Computed values

intermediate of the gas-phase oxidative addition Rh(acac)(CO) + SiH2Cl2 → Rh(SiH2Cl)(acac)Cl(CO), singlet, with both the old and the new bonds; acac: acetylacetonate; ωB97M-V//ωB97X-D3(BJ) (remark: not checked against measurements); relative enthalpy at 298 K (vs. separated reactants) -85.9 kJ mol⁻¹
product complex of the vapor-phase ligand redistribution NbF5 + Al(CH3)2Cl → NbClF4 + Al(CH3)2F, singlet; r²SCAN-D4//ωB97X-D3(BJ) (remark: not checked against measurements); relative enthalpy at 298 K (vs. separated reactants) -133.7 kJ mol⁻¹
product complex of the gas-phase reaction Si(OCH3)3(CH2CH2CH3) + B(OH)(OSiH3)2 → Si(OCH3)2(CH2CH2CH3)(OB(OSiH3)2) + CH3OH, singlet; second reactant: a molecular model of boron's hydroxyl; surface modeled: silica; r²SCAN-D4//ωB97X-D3(BJ) (remark: not checked against measurements); relative enthalpy at 298 K (vs. separated reactants) -43.7 kJ mol⁻¹
product complex of the vapor-phase ligand redistribution RhF6 + Al(CH3)3 → Rh(CH3)F5 + Al(CH3)2F, quartet; PBE0-D3(BJ)//ωB97X-D3(BJ) (remark: not checked against measurements); relative enthalpy at 298 K (vs. separated reactants) -630.9 kJ mol⁻¹
entrance-channel complex of the gas-phase ScCl3 + SiH3 → ScCl2 + SiH3Cl abstraction, doublet; r²SCAN-D4//ωB97X-D3(BJ) (remark: not checked against measurements); relative enthalpy at 298 K (vs. separated reactants) -50.8 kJ mol⁻¹
the reactant complex of the gas-phase reaction Hf(CH3O)(MeCp)2(CH3) + C6H5OH → Hf(OC6H5)(CH3O)(MeCp)2 + CH4, singlet; second reactant: a molecular model of a phenolic hydroxyl; surface modeled: an oxidised carbon mask, or a resist; r²SCAN-D4//ωB97X-D3(BJ) (remark: not checked against measurements); relative enthalpy at 298 K (vs. separated reactants) -39.1 kJ mol⁻¹
reactant complex of the gas-phase oxidative addition MoHCp(CO)2 + NH3 → MoH2(NH2)Cp(CO)2, singlet; r²SCAN-D4//ωB97X-D3(BJ) (remark: not checked against measurements); relative enthalpy at 298 K (vs. separated reactants) -128.8 kJ mol⁻¹
product adduct of the vapor-phase abstraction step MoBr4 + H → MoBr3 + HBr, quartet; PBE0-D3(BJ)//ωB97X-D3(BJ) (remark: not checked against measurements); relative enthalpy at 298 K (vs. separated reactants) -91.4 kJ mol⁻¹
product adduct of the vapor-phase abstraction step ReF6 + H → ReF5 + HF, triplet; PBE0-D3(BJ)//ωB97X-D3(BJ) (ωB97X-V for some structures) (remark: not checked against measurements; strong spin-orbit coupling is left out); relative enthalpy at 298 K (vs. separated reactants) -226.6 kJ mol⁻¹
intermediate of the gas-phase ligand exchange Ni(tmeda)Cl2 + AlH3 → NiH(tmeda)Cl + AlH2Cl, triplet, with both the old and the new bonds; tmeda: tetramethylethylenediamine; r²SCAN-D4//ωB97X-D3(BJ) (remark: not checked against measurements); relative enthalpy at 298 K (vs. separated reactants) -147.9 kJ mol⁻¹
the reactant complex of the gas-phase oxidative addition RhCl(CO) + CH3CH2I → Rh(C2H5)ClI(CO), triplet; PBE0-D3(BJ)//ωB97X-D3(BJ) (remark: not checked against measurements); relative enthalpy at 298 K (vs. separated reactants) -72.8 kJ mol⁻¹
the reactant complex of the gas-phase oxidative addition Ru(CH3)Cp(CO) + Si2H6 → Ru(SiH3)2(CH3)Cp(CO), singlet; r²SCAN-D4//ωB97X-D3(BJ) (remark: not checked against measurements); relative enthalpy at 298 K (vs. separated reactants) -165.8 kJ mol⁻¹
the product complex of the gas-phase abstraction WCl5 + CH3 → WCl4 + CH3Cl, triplet; r²SCAN-D4//ωB97X-D3(BJ) (remark: not checked against measurements; strong spin-orbit coupling is left out); relative enthalpy at 298 K (vs. separated reactants) -102.5 kJ mol⁻¹
the reactant complex of the gas-phase protolysis InF3 + CH3OH → In(CH3O)F2 + HF, singlet; PW6B95-D3(BJ)//ωB97X-D3(BJ) (remark: not checked against measurements); relative enthalpy at 298 K (vs. separated reactants) -102.1 kJ mol⁻¹
product complex of the vapor-phase ligand redistribution AlH(CH3)2 + SiH2Cl2 → AlH2(CH3) + SiHCl2CH3, singlet; PBE0-D3(BJ)//ωB97X-D3(BJ) (remark: not checked against measurements); relative enthalpy at 298 K (vs. separated reactants) -52.1 kJ mol⁻¹
the reactant complex of the gas-phase protolysis Al(CH3CH(CH3)O)(CH3)2 + HCOOH → Al(CH3CH(CH3)O)(HCOO)(CH3) + CH4, singlet; PBE0-D3(BJ)//ωB97X-D3(BJ) (remark: not checked against measurements); relative enthalpy at 298 K (vs. separated reactants) -74.5 kJ mol⁻¹
the reactant complex of the gas-phase ligand exchange IrF6 + Al(C2H5)3 → Ir(C2H5)F5 + Al(C2H5)2F, quartet; PBE0-D3(BJ)//ωB97X-D3(BJ) (remark: not checked against measurements; strong spin-orbit coupling is left out); relative enthalpy at 298 K (vs. separated reactants) -261.3 kJ mol⁻¹
Co(CH2CHCH2)(CO)2···Si2H6 precursor complex on the gas-phase oxidative-addition pathway to Co(CH2CHCH2)(SiH3)2(CO)2, singlet; r²SCAN-D4//ωB97X-D3(BJ) (remark: not checked against measurements); relative enthalpy at 298 K (vs. separated reactants) -48.9 kJ mol⁻¹
product complex of the gas-phase reaction HfCp2Cl2 + HOSiH2OSiH2OH → Hf(OSiH2OSiH2OH)CpCl2 + CpH, singlet; second reactant: a molecular model of a pair of neighbouring silanols; surface modeled: silica; ωB97M-V//ωB97X-D3(BJ) (remark: not checked against measurements); relative enthalpy at 298 K (vs. separated reactants) -71.7 kJ mol⁻¹
reactant-complex minimum on the gas-phase potential energy surface for the protolysis WCl5 + CH3CH(CH3)OH → W(CH3CH(CH3)O)Cl4 + HCl, doublet; PW6B95-D3(BJ)//ωB97X-D3(BJ) (remark: not checked against measurements; strong spin-orbit coupling is left out); relative enthalpy at 298 K (vs. separated reactants) -88.2 kJ mol⁻¹
reactant adduct in the vapor-phase protolysis step Al(CH3)3 + N2H4 → Al(NH2NH)(CH3)2 + CH4, singlet; PW6B95-D3(BJ)//ωB97X-D3(BJ) (remark: not checked against measurements); relative enthalpy at 298 K (vs. separated reactants) -100.0 kJ mol⁻¹
Pt(CH3)2(CO)···HCl precursor complex on the gas-phase oxidative-addition pathway to PtH(CH3)2Cl(CO), singlet; PW6B95-D3(BJ)//ωB97X-D3(BJ) (remark: not checked against measurements); relative enthalpy at 298 K (vs. separated reactants) -37.0 kJ mol⁻¹
Pt(CH3)2···N2H4 precursor complex on the gas-phase oxidative-addition pathway to Pt(CH3)2(NH2)2, singlet; PBE0-D3(BJ)//ωB97X-D3(BJ) (remark: not checked against measurements); relative enthalpy at 298 K (vs. separated reactants) -99.2 kJ mol⁻¹
reactant-complex minimum on the gas-phase potential energy surface for the protolysis Zn(C2H5)2 + CH3CH(CH3)OH → Zn(CH3CH(CH3)O)(C2H5) + C2H6, singlet; PBE0-D3(BJ)//ωB97X-D3(BJ) (remark: not checked against measurements); relative enthalpy at 298 K (vs. separated reactants) -29.1 kJ mol⁻¹